{"formula": "ordered ScIn0.5Ga0.5O3", "sg": "R3, rhombohedral", "xc": "GW (G0W0 from PBE)", "calculated band gap [eV]": 4.83}